Computed values

LiMoO2 (R-3m), neutral Mo vacancy by r²SCAN+U with the RPA's correction => RPA-corrected molybdenum vacancy formation energy -0.17 eV